Calculated properties

According to rev-vdW-DF2, N at the coincidence interface of Mo(110) with two sheets of graphene (one solute atom per 1.12 nm², matched at 16:22 surface cells, rotated by 6.2°, graphene strained by -0.1% and -2.6%) (remark: not checked against measurements; an idealized interface, with no sites tried inside the graphene) has a segregation energy from interstitial solution in bulk molybdenum to the energetically most favourable site (negative if bound) of -1.52 eV.